Calculated properties

[the RPA on a second structure type (on r2SCAN's orbitals)] ScRhTe (F-43m): relative energy of the PbFCl-type form by the RPA = 193 meV per atom, absolute RPA energy difference from the PbFCl-type form = 193 meV per atom
[the RPA on a second structure type (on r2SCAN's orbitals)] half-Heusler ScNiBi: relative energy of the PbFCl-type form by the RPA = 158 meV per atom, absolute RPA energy difference from the PbFCl-type form = 158 meV per atom
[the RPA on a second structure type (on r2SCAN's orbitals)] half-Heusler NbRuSb (F-43m): relative energy of the PbFCl-type form by the RPA = 240 meV per atom, absolute RPA energy difference from the PbFCl-type form = 240 meV per atom
[the RPA on a second structure type (on r2SCAN's orbitals)] half-Heusler YPtSb: relative energy of the PbFCl-type form by the RPA = 231 meV per atom, absolute RPA energy difference from the PbFCl-type form = 231 meV per atom
[the RPA on a second structure type (on r2SCAN's orbitals)] half-Heusler ThRhSb: relative energy of the PbFCl-type form by the RPA = 205 meV per atom, absolute RPA energy difference from the PbFCl-type form = 205 meV per atom